* layered hexagonal scandium(III) nitride, -2% uniaxial strain along [0001]: GGA-PBEsol strain energy per atom 6.242 meV/atom, axial stress under uniaxial loading (tensile positive) -7.666 GPa
* SnC₃O₈ in C2: GGA-PBEsol E_f -1.10 eV atom⁻¹
* Ag2CuSn in P3m1: GGA-PBEsol E_f 0.16 eV atom⁻¹
* TiTaC₂ in Pmmn, +0.8% uniaxial strain along [100]: GGA-PBEsol (remark: without LO-TO splitting) highest optical phonon frequency at Γ 667 1/cm